gaseous Ni(N(CH3)2)(tmeda)Cl, tmeda: tetramethylethylenediamine
functional: ωB97M-V//ωB97X-D3(BJ)
E(singlet) − E(triplet): 20.3 kJ mol⁻¹

gaseous RuO(CH3)Cp(CO)
functional: PW6B95-D3(BJ)//ωB97X-D3(BJ)
remark: the singlet is spin-contaminated, so the true gap may be twice this
E(singlet) − E(triplet): 10.9 kJ mol⁻¹